According to TM, Ag1 C2 Cu1 N2 O2 (space group P-1) has a calculated energy gap of 1.83 eV.